Computed values

Ag6Zn5Li3 [#38] / DFT-PBEsol (remark: doubtful: it relaxed to a cell whose proportions differ from the given one's by over 8%) / D(E) averaged from about 0.4 eV below to about 0.4 eV above E_F 0.281 states/eV per atom / alloy formation enthalpy from the I4/mmm parent compounds Li4Ag3 and Zn4Ag3 -48.28 meV/atom
Ag2Pd3Y3 [#193], neutral silver vacancy, periodic cell with 32 atoms / rev-vdW-DF2 / D(E) averaged from about 0.4 eV below to about 0.4 eV above E_F 0.597 states/eV per atom
NbTiN2 [#10], neutral niobium vacancy (site 1 of 2), periodic cell with 24 atoms / DFT-r2SCAN / D(E) averaged from about 0.4 eV below to about 0.4 eV above E_F 0.362 states/eV per atom
Hf2Zr3CrN6 [P-3m1] / DFT-PBEsol / D(E) averaged from about 0.4 eV below to about 0.4 eV above E_F 0.292 states/eV per atom / degree of spin polarisation around E_F -16.22 % / largest atomic spin magnetic moment 1.752 μB
Sr3Ba11 [#12] / r²SCAN+SOC / D(E) averaged from about 0.4 eV below to about 0.4 eV above E_F 1.737 states/eV per atom
Y4FeZn3 [P4/mmm], neutral Zn-on-Fe antisite, 32-atom cell / DFT-HSE06 (remark: doubtful: the cells may be in different spin or electronic states, so their differences needn't come from the stated change) / D(E) averaged from about 0.4 eV below to about 0.4 eV above E_F 0.613 states/eV per atom / degree of spin polarisation around E_F -2.70 % / total spin magnetic moment of the cell 3.945 μB / largest atomic spin magnetic moment 2.884 μB
fcc Zr, neutral vacancy, periodic cell with 27 atoms / DFT (LDA) / D(E) averaged from about 0.4 eV below to about 0.4 eV above E_F 1.468 states/eV per atom
Ta2Mo2S5Se3 [P3m1] / MS1 / D(E) averaged from about 0.4 eV below to about 0.4 eV above E_F 0.355 states/eV per atom
Ni2ZrSi2 [#69] / SG4 / D(E) averaged from about 0.4 eV below to about 0.4 eV above E_F 0.603 states/eV per atom
La2Zn3Al6 [P-62m] / r²SCAN+SOC / D(E) averaged from about 0.4 eV below to about 0.4 eV above E_F 0.281 states/eV per atom
Ti5W3Si8 [#25], neutral titanium vacancy (site 3 of 3), periodic cell with 32 atoms / r²SCAN+D3(BJ) / D(E) averaged from about 0.4 eV below to about 0.4 eV above E_F 0.499 states/eV per atom
NiBaGe [#62], substitutional indium impurity at the germanium site, 1 out of 8 / vdW-DF2 / D(E) averaged from about 0.4 eV below to about 0.4 eV above E_F 0.643 states/eV per atom
A15 AuTi3 / DFT-PBEsol / D(E) averaged from about 0.4 eV below to about 0.4 eV above E_F 1.036 states/eV per atom
ScZrTi2P2 [I4mm], As substituting for P (next to 4 Sc, 4 Ti and 1 Zr), 1 in 10 / WC / D(E) averaged from about 0.4 eV below to about 0.4 eV above E_F 0.748 states/eV per atom
anti-CdI2-type Ta2C, substitutional iridium impurity at the tantalum site, x_Ir = 5.56% / DFT-r2SCAN / D(E) averaged from about 0.4 eV below to about 0.4 eV above E_F 0.315 states/eV per atom
ScCu2O4 [I41/a], neutral O vacancy, 28-atom cell / DFT-HSE06 / D(E) averaged from about 0.4 eV below to about 0.4 eV above E_F 0.045 states/eV per atom / degree of spin polarisation around E_F 16.97 % / total spin magnetic moment of the cell 6 μB / largest atomic spin magnetic moment 0.712 μB
PdAu2In [I-4m2], neutral Au vacancy (site 2 of 2), 32-atom cell / DFT-HSE06 / D(E) averaged from about 0.4 eV below to about 0.4 eV above E_F 0.273 states/eV per atom
ZrCuAl [P-6m2], neutral Zr vacancy (site 2 of 2), 36-atom cell / SOGGA / D(E) averaged from about 0.4 eV below to about 0.4 eV above E_F 0.707 states/eV per atom
HfWTi2O8 [P-4m2], Nb substituting for W, 1 in 4 / MS-B86bl / D(E) averaged from about 0.4 eV below to about 0.4 eV above E_F 0.295 states/eV per atom
Rh3La2Ge [#194] / rev-vdW-DF2 / D(E) averaged from about 0.4 eV below to about 0.4 eV above E_F 0.649 states/eV per atom
MgYPd5P2 [P4/mmm] / DFT-HSE06 / D(E) averaged from about 0.4 eV below to about 0.4 eV above E_F 0.171 states/eV per atom
NpAsTe [#129], substitutional antimony impurity at the tellurium site, x_Sb = 12.5% / DFT (LDA) / D(E) averaged from about 0.4 eV below to about 0.4 eV above E_F 2.302 states/eV per atom / degree of spin polarisation around E_F 88.28 % / total spin magnetic moment of the cell 27.7 μB / largest atomic spin magnetic moment 3.321 μB
BiRu8Y6Sb [#10] / MS-B86bl / D(E) averaged from about 0.4 eV below to about 0.4 eV above E_F 0.588 states/eV per atom / alloy formation enthalpy from the R-3m parent compounds Y3Ru4Sb and Y3Ru4Bi 0.317 meV/atom
paramelaconite (Cu4O3), substitutional tungsten impurity at the copper site (4-fold site), 1 out of 16 / WC / D(E) averaged from about 0.4 eV below to about 0.4 eV above E_F 0.450 states/eV per atom / degree of spin polarisation around E_F -4.83 % / total spin magnetic moment of the cell 1.755 μB / largest atomic spin magnetic moment 0.398 μB